First-principles data

When an O atom (neighbours Zn at 2.04 Å (which has 4 O), In at 2.08 Å (5 O), In at 2.14 Å (5 O), In at 2.16 Å (6 O)) in low-density amorphous structure of InGaZnO4 at 5.24 grams per cubic centimetre (defect-free, quenched sample 4, 1 eV broadening, energy scale calibrated to ZnO's measured peak) is calculated with r²SCAN with a full core hole (remark: such values missed their lab check; a learned potential made the glass), the onset of the O K-edge absorption (where the cross-section reaches 0.25 Mb) is 531.76 eV, the centroid of the O K-edge absorption (over 528 to 548 eV) is 538.54 eV, the peak energy of the O K-edge absorption (1st of 2 peaks) is 533.7 eV and the peak energy of the O K-edge absorption (2nd of 2 peaks) is 539.4 eV.

When an O atom (neighbours Zn at 1.99 Å (which has 3 O), Zn at 2.02 Å (4 O), In at 2.13 Å (6 O), In at 2.30 Å (6 O)) in indium zinc oxide (amorphous, 1 In per 3 Zn) (defect-free, quenched sample 4, 1 eV broadening, energy scale calibrated to ZnO's measured peak) is calculated with LAK with a full core hole on r²SCAN geometries (remark: such values missed their lab check; a learned potential made the glass), the onset of the O K-edge absorption (where the cross-section reaches 0.25 Mb) is 531.99 eV, the centroid of the O K-edge absorption (over 528 to 548 eV) is 538.21 eV, the peak energy of the O K-edge absorption (1st of 2 peaks) is 534.3 eV and the peak energy of the O K-edge absorption (2nd of 2 peaks) is 539.1 eV.